Calculated properties

Within r2SCAN, an O atom (bonded to 2 Ga and 1 Zn; 2.90 Å from the defect) at an O vacancy holding two H (charge +2; as one H on metal and a hydroxyl; the missing O was bonded to 1 In, 1 Ga and 2 Zn; nearest metals Zn at 1.8 Å, Zn at 2.0 Å, Ga at 2.2 Å, In at 2.9 Å and Zn at 3.3 Å) in amorphous In-Ga-Zn oxide (In:Ga:Zn = 2:1:2) (remark: such values missed their lab check; a learned potential made the glass) is found to have an oxygen-17 quadrupolar coupling C_Q of 4.88 MHz and a η (EFG) of 0.32.
Within r2SCAN, an O atom (bonded to 2 In and 1 Zn; 3.98 Å from the defect) at an O vacancy holding one H (charge -1; as H on metal; the missing O was bonded to 3 In and 1 Zn; nearest metals In at 2.1 Å, Zn at 2.3 Å, In at 2.5 Å, In at 2.8 Å and Ga at 3.0 Å) in InGaZnO4 in the amorphous state (remark: such values missed their lab check; a learned potential made the glass; it may ionize in a larger cell; metals trap two of the electrons, and in HSE06 such forms are almost never as stable as charge +1; includes a lasting rearrangement of the glass) is found to have an oxygen-17 quadrupolar coupling C_Q of 5.23 MHz and a η (EFG) of 0.32.
An O atom (bonded to 1 In and 3 Zn; 3.87 Å from the defect) at interstitial H (charge +1; as a hydroxyl; nearest metals Zn at 2.4 Å, Zn at 2.5 Å, Zn at 2.6 Å, In at 2.8 Å and In at 3.6 Å) in amorphous In-Ga-Zn oxide (In:Ga:Zn = 4:2:3) was studied in r2SCAN (remark: such values missed their lab check; a learned potential made the glass; includes a lasting rearrangement of the glass), where its oxygen-17 quadrupolar coupling C_Q equals 2.95 MHz and its η (EFG) equals 0.72.
Within r2SCAN, an O atom (bonded to 2 In and 1 Ga; 3.10 Å from the defect) at interstitial H (charge -1; as H on metal; nearest metals In at 1.8 Å, Ga at 2.3 Å, Ga at 2.9 Å, In at 3.0 Å and Ga at 3.2 Å) in a-InGaO (In:Ga = 1:1) (remark: such values missed their lab check; a learned potential made the glass; usually not the lowest form at this charge) is found to have an oxygen-17 quadrupolar coupling C_Q of 4.78 MHz and a η (EFG) of 0.49.
Within HSE06 on r2SCAN geometries, an O atom (bonded to 3 In and 1 Ga; 3.09 Å from the defect) at an O vacancy holding one H (charge +1; as H on metal; the missing O was bonded to 2 In, 1 Ga and 1 Zn; nearest metals Ga at 2.0 Å, Zn at 2.2 Å, In at 2.4 Å, In at 2.6 Å and In at 2.8 Å) in amorphous indium gallium zinc oxide with an atomic ratio of In:Ga:Zn = 4:1:1 (remark: such values missed their lab check; a learned potential made the glass) is found to have an oxygen-17 quadrupolar coupling C_Q of 3.28 MHz.
Within r2SCAN, an O atom (bonded to 1 In, 1 Ga and 2 Zn; 2.86 Å from the defect) at an O vacancy holding one H (charge +1; as H on metal; the missing O was bonded to 3 Ga; nearest metals Ga at 1.9 Å, Ga at 2.3 Å, Ga at 2.3 Å, Zn at 2.5 Å and Ga at 3.4 Å) in amorphous In-Ga-Zn oxide (In:Ga:Zn = 1:2:1) (remark: such values missed their lab check; a learned potential made the glass) is found to have an oxygen-17 quadrupolar coupling C_Q of -3.63 MHz and a η (EFG) of 0.43.
An O atom (bonded to 4 In; 1.57 Å from the defect) at interstitial H (charge -1; as a hydroxyl; nearest metals In at 2.6 Å, In at 2.7 Å, In at 2.7 Å, In at 2.8 Å and In at 2.9 Å) in amorphous indium gallium zinc oxide with an atomic ratio of In:Ga:Zn = 10:1:1 was studied in r2SCAN (remark: such values missed their lab check; a learned potential made the glass; it may ionize in a larger cell; metals trap two of the electrons, and in HSE06 such forms are almost never as stable as charge +1), where its oxygen-17 quadrupolar coupling C_Q equals -2.72 MHz and its η (EFG) equals 0.43.
Within r2SCAN, an O atom (bonded to 4 Zn; 3.03 Å from the defect) at interstitial H (charge -1; as H on metal; nearest metals Ga at 1.6 Å, Ga at 2.4 Å, Zn at 2.4 Å, Zn at 2.9 Å and In at 3.2 Å) in amorphous indium gallium zinc oxide with an atomic ratio of In:Ga:Zn = 5:1:6 (remark: such values missed their lab check; a learned potential made the glass; usually not the lowest form at this charge) is found to have an oxygen-17 quadrupolar coupling C_Q of 4.70 MHz and a η (EFG) of 0.46.
Within r2SCAN, an O atom (bonded to 3 In and 1 Ga; 3.62 Å from the defect) at an O vacancy (charge +2; the missing O was bonded to 2 In and 2 Zn; nearest metals In at 2.0 Å, Zn at 2.3 Å, Zn at 2.3 Å, In at 3.0 Å and Zn at 3.4 Å) in amorphous indium gallium zinc oxide with an atomic ratio of In:Ga:Zn = 3:1:1 (remark: such values missed their lab check; a learned potential made the glass; includes a lasting rearrangement of the glass) is found to have an oxygen-17 quadrupolar coupling C_Q of -2.64 MHz and a η (EFG) of 0.83.
Within r2SCAN, an O atom (bonded to 1 In and 3 Zn at 1.92 to 2.09 Å) in a-InZnO (In:Zn = 1:1) (quenched structure 3, no defects) (remark: such values missed their lab check; a learned potential made the glass) is found to have an oxygen-17 quadrupolar coupling C_Q of -2.02 MHz and a η (EFG) of 0.44.
Within HSE06 on r2SCAN geometries, an O atom (bonded to 2 In and 1 Zn; to 2 In and 2 Zn without the defect; 3.06 Å from the defect) at interstitial H (charge -1; as a hydroxyl; nearest metals In at 2.5 Å, Zn at 2.6 Å, Ga at 2.6 Å, In at 2.6 Å and In at 3.0 Å) in amorphous indium gallium zinc oxide with an atomic ratio of In:Ga:Zn = 2:1:1 (remark: such values missed their lab check; a learned potential made the glass; it may ionize in a larger cell; metals trap two of the electrons, and in HSE06 such forms are almost never as stable as charge +1; includes a lasting rearrangement of the glass) is found to have an oxygen-17 quadrupolar coupling C_Q of 4.52 MHz.
Within LAK on r2SCAN geometries, an O atom (bonded to 3 Ga; 3.20 Å from the defect) at interstitial H (charge +1; as a hydroxyl; nearest metals Ga at 2.4 Å, Ga at 2.5 Å, In at 2.6 Å, In at 2.9 Å and In at 3.1 Å) in a-InGaO (In:Ga = 1:2) (remark: such values missed their lab check; a learned potential made the glass) is found to have an oxygen-17 quadrupolar coupling C_Q of 5.96 MHz.
An O atom (bonded to 2 Ga and 1 Zn at 1.84 to 1.97 Å) in a-GaZnO (Ga:Zn = 2:1) (quenched structure 2, no defects) was studied in r2SCAN with semicore states (remark: such values missed their lab check; a learned potential made the glass), where its oxygen-17 quadrupolar coupling C_Q equals 5.29 MHz.
Within LAK on r2SCAN geometries, an O atom (bonded to 1 In and 3 Zn at 1.89 to 2.41 Å) in a-InZnO (In:Zn = 1:3) (quenched structure 4, no defects) (remark: such values missed their lab check; a learned potential made the glass; the sign means little, as η is near 1) is found to have an oxygen-17 quadrupolar coupling C_Q of -1.35 MHz.
An O atom (bonded to 1 Ga and 2 Zn; 3.50 Å from the defect) at interstitial H (charge -1; as a hydroxyl; nearest metals Zn at 2.4 Å, Zn at 2.5 Å, Ga at 2.8 Å, Ga at 2.9 Å and Zn at 2.9 Å) in amorphous indium gallium zinc oxide with an atomic ratio of In:Ga:Zn = 1:3:6 was studied in r2SCAN (remark: such values missed their lab check; a learned potential made the glass; it may ionize in a larger cell; metals trap two of the electrons, and in HSE06 such forms are almost never as stable as charge +1), where its oxygen-17 quadrupolar coupling C_Q equals 4.96 MHz and its η (EFG) equals 0.41.
An O atom (bonded to 3 In; 2.89 Å from the defect) at interstitial H (charge +1; as a hydroxyl; nearest metals Ga at 2.4 Å, In at 2.5 Å, Zn at 2.8 Å, Ga at 2.9 Å and In at 3.4 Å) in amorphous indium gallium zinc oxide with an atomic ratio of In:Ga:Zn = 2:2:1 was studied in LAK on r2SCAN geometries (remark: such values missed their lab check; a learned potential made the glass), where its oxygen-17 quadrupolar coupling C_Q equals 3.97 MHz.
An O atom (bonded to 2 Ga and 1 Zn; 2.97 Å from the defect) at an O vacancy holding one H (charge +1; as H on metal; the missing O was bonded to 1 In, 1 Ga and 1 Zn; nearest metals Ga at 1.6 Å, In at 2.1 Å, Zn at 2.4 Å, Zn at 3.2 Å and Zn at 3.3 Å) in amorphous In-Ga-Zn oxide (In:Ga:Zn = 1:1:2) was studied in r2SCAN (remark: such values missed their lab check; a learned potential made the glass), where its oxygen-17 quadrupolar coupling C_Q equals 4.24 MHz and its η (EFG) equals 0.59.
Within HSE06 on r2SCAN geometries, an O atom (bonded to 3 Ga at 1.87 to 1.96 Å) in a-GaZnO (Ga:Zn = 1:2) (quenched structure 1, no defects) (remark: such values missed their lab check; a learned potential made the glass) is found to have an oxygen-17 quadrupolar coupling C_Q of 6.21 MHz.
Within LAK on r2SCAN geometries, an O atom (bonded to 4 In; 2.89 Å from the defect) at an O vacancy holding one H (charge +1; as H on metal; the missing O was bonded to 3 In; nearest metals In at 1.6 Å, In at 2.2 Å, In at 2.4 Å, In at 3.1 Å and In at 3.8 Å) in In2O3 in the amorphous state (remark: such values missed their lab check; a learned potential made the glass; includes a lasting rearrangement of the glass) is found to have an oxygen-17 quadrupolar coupling C_Q of -1.86 MHz.
An O atom (bonded to 1 In and 3 Zn; 2.88 Å from the defect) at interstitial H (charge -1; as H on metal; nearest metals Zn at 1.7 Å, Zn at 1.9 Å, Zn at 2.3 Å, Zn at 2.6 Å and Zn at 3.1 Å) in a-InZnO (In:Zn = 1:5) was studied in r2SCAN (remark: such values missed their lab check; a learned potential made the glass; usually not the lowest form at this charge), where its oxygen-17 quadrupolar coupling C_Q equals -2.82 MHz and its η (EFG) equals 0.80.
Within HSE06 on r2SCAN geometries, an O atom (bonded to 3 Zn; 3.54 Å from the defect) at interstitial H (charge +1; as a hydroxyl; nearest metals Ga at 2.3 Å, Zn at 2.6 Å, Ga at 2.7 Å, Zn at 2.9 Å and Zn at 3.1 Å) in a-GaZnO (Ga:Zn = 1:5) (remark: such values missed their lab check; a learned potential made the glass) is found to have an oxygen-17 quadrupolar coupling C_Q of 4.45 MHz.
An O atom (bonded to 4 Ga at 1.91 to 2.13 Å) in a-GaZnO (Ga:Zn = 5:1) (quenched structure 1, no defects) was studied in LAK on r2SCAN geometries (remark: such values missed their lab check; a learned potential made the glass), where its oxygen-17 quadrupolar coupling C_Q equals 1.41 MHz.
An O atom (bonded to 1 Ga and 3 Zn; 3.53 Å from the defect) at interstitial H (charge -1; as H on metal; nearest metals Zn at 1.7 Å, Zn at 1.8 Å, Zn at 2.4 Å, Zn at 2.6 Å and Zn at 2.6 Å) in amorphous indium gallium zinc oxide with an atomic ratio of In:Ga:Zn = 1:1:4 was studied in HSE06 on r2SCAN geometries (remark: such values missed their lab check; a learned potential made the glass; usually not the lowest form at this charge), where its oxygen-17 quadrupolar coupling C_Q equals -2.57 MHz.
An O atom (bonded to 4 Zn; 3.43 Å from the defect) at an O vacancy (charge 0; the missing O was bonded to 2 In and 2 Zn; nearest metals Zn at 1.7 Å, In at 2.0 Å, Zn at 2.3 Å, In at 2.5 Å and In at 3.2 Å) in amorphous indium gallium zinc oxide with an atomic ratio of In:Ga:Zn = 3:1:2 was studied in r2SCAN (remark: such values missed their lab check; a learned potential made the glass; it may ionize in a larger cell), where its oxygen-17 quadrupolar coupling C_Q equals -2.44 MHz and its η (EFG) equals 0.86.
An O atom (bonded to 3 In and 1 Zn at 2.05 to 2.28 Å) in amorphous In-Zn oxide (In:Zn = 5:1) (defect-free, quenched sample 2) was studied in r2SCAN with semicore states (remark: such values missed their lab check; a learned potential made the glass), where its oxygen-17 quadrupolar coupling C_Q equals 3.15 MHz.
Within HSE06 on r2SCAN geometries, an O atom (bonded to 2 In and 2 Zn; 3.63 Å from the defect) at an O vacancy (charge +2; the missing O was bonded to 3 In and 1 Zn; nearest metals In at 2.3 Å, In at 2.3 Å, Zn at 2.6 Å, In at 2.6 Å and In at 3.7 Å) in amorphous indium gallium zinc oxide with an atomic ratio of In:Ga:Zn = 5:1:3 (remark: such values missed their lab check; a learned potential made the glass) is found to have an oxygen-17 quadrupolar coupling C_Q of 2.96 MHz.
An O atom (bonded to 1 In, 1 Ga and 1 Zn at 1.85 to 2.08 Å) (the higher in coupling of 2 such) in amorphous indium gallium zinc oxide with an atomic ratio of In:Ga:Zn = 1:3:2 (quenched structure 4, no defects) was studied in LAK on r2SCAN geometries (remark: such values missed their lab check; a learned potential made the glass), where its oxygen-17 quadrupolar coupling C_Q equals 4.65 MHz.
An O atom (bonded to 4 In; to 3 In without the defect; 3.54 Å from the defect) at an O vacancy holding one H (charge -1; as H on metal; the missing O was bonded to 3 In and 1 Ga; nearest metals Ga at 1.3 Å, In at 1.7 Å, In at 2.6 Å, In at 2.6 Å and In at 3.7 Å) in a-InGaO (In:Ga = 3:1) was studied in LAK on r2SCAN geometries (remark: such values missed their lab check; a learned potential made the glass; metals trap two of the electrons, and in HSE06 such forms are almost never as stable as charge +1), where its oxygen-17 quadrupolar coupling C_Q equals -2.48 MHz.
Within r2SCAN, an O atom (bonded to 2 In and 2 Zn; 2.77 Å from the defect) at interstitial H (charge -1; as H on metal; nearest metals Zn at 1.6 Å, In at 2.1 Å, In at 3.1 Å, In at 3.6 Å and Zn at 3.6 Å) in a-InZnO (In:Zn = 2:1) (remark: such values missed their lab check; a learned potential made the glass; usually not the lowest form at this charge; the sign means little, as η is near 1) is found to have an oxygen-17 quadrupolar coupling C_Q of 1.21 MHz and a η (EFG) of 0.90.